## FeU2Se5 [C2/c, no. 15]
r2SCAN shifted to the HSE06 gap results
index of refraction at 589 nm for light polarized 30° from the c-axis: 2.86
refractive index along the b axis at 589 nm: 3.39
refractive index at 589 nm in a direction 22° from the a axis: 3.71

## MgFe(CO3)2 [P-1]
r2SCAN+U shifted to the HSE06 gap results
n(589 nm, E ⊥ ab): 1.60
principal refractive index at 589 nm (45° from b): 1.82
refractive index at 589 nm in a direction 15° from the a axis: 1.83